DFT results

The (0 0 1) surface plane of manganese metal (Mn) (P4₁32) (film 7.4 angstroms in thickness) was studied in DFT-PBE (remark: doubtful), where its electronic DOS in a window of about ±0.2 eV centered on the Fermi energy equals 1.551 states/eV per atom. Within DFT-PBE, VAl (P-6m2) is found to have an electronic DOS in a window of about ±0.2 eV centered on the Fermi energy of 0.681 states/eV per atom. The (0 1 0) surface plane of dicobalt silicide (Co₂Si) (Pnma) (film 3.7 angstroms in thickness) was studied in DFT-PBE, where its electronic DOS in a window of about ±0.2 eV centered on the Fermi energy equals 1.105 states/eV per atom, its spin polarization ratio near the Fermi energy equals -42.93 % and its largest local magnetic moment (spin contribution) equals 1.307 μB. Within DFT-PBEsol, the (1 1 0) surface plane of Al₂CoRu (P4/mmm) (film 4.1 angstroms in thickness) is found to have an electronic DOS in a window of about ±0.2 eV centered on the Fermi energy of 1.460 states/eV per atom. Within DFT-r2SCAN, Mo₃W (R-3m) is found to have an electronic DOS in a window of about ±0.2 eV centered on the Fermi energy of 0.521 states/eV per atom and a ⟨vF⟩ of 7.839 10⁵ m/s. A sheet of WMoTe4 (Pmn21) (1 layer) was studied in DFT (LDA), where its electronic DOS in a window of about ±0.2 eV centered on the Fermi energy equals 0.205 states/eV per atom. Within DFT-PBEsol, the (11-20) surface plane of BiMg (P-6m2) (film 7.3 angstroms in thickness) is found to have an electronic DOS in a window of about ±0.2 eV centered on the Fermi energy of 0.395 states/eV per atom. Zn₂CaGe₂ (P4/nmm) was studied in PBE+D3(BJ), where its electronic DOS in a window of about ±0.2 eV centered on the Fermi energy equals 0.191 states/eV per atom. A film, in (100) orientation, of Mo₃Nb₂ (≈13-Å-thick layer, film plane {211} in the underlying cubic frame) was studied in WC, where its electronic DOS in a window of about ±0.2 eV centered on the Fermi energy equals 0.756 states/eV per atom. Within DFT-PBE, the (1 0 0) surface plane of NiRu₅ (Pmn2₁) (film 8.1 angstroms in thickness) is found to have an electronic DOS in a window of about ±0.2 eV centered on the Fermi energy of 1.544 states/eV per atom. Within DFT-PBEsol, Pd₂Pt₃ (R-3m) is found to have an electronic DOS in a window of about ±0.2 eV centered on the Fermi energy of 1.801 states/eV per atom. YRh2Ge2 (I4/mmm) was studied in DFT-PBEsol, where its electronic DOS in a window of about ±0.2 eV centered on the Fermi energy equals 0.473 states/eV per atom.